Within r²SCAN, Ba2Sc8Pd7Sb8S2 (P-4m2) is found to have a net spin moment of 0.0 μ_B/atom. Within r2SCAN+rVV10, CaPd3O7 (R-3) is found to have a net spin moment of 0.0 μ_B/atom.